DFT results

Calculations on the etch step COF2(g) → COF (on 2 Si) + F (on 1 Si) (COF2 breaking its C-F bond) on clean Si(100)-p(2×2) with buckled dimers (surface area of 1.18 nm² per cell) with transition-state theory on r2SCAN+rVV10 (remark: not checked against measurements) yield a log10 of the rate constant (s⁻¹) from the adsorbed state at 25 °C of 5.4, a log10 of the rate constant (s⁻¹) from the adsorbed state at 250 °C of 8.4 and a log10 of the rate constant (s⁻¹) from the adsorbed state at 600 °C of 10.1.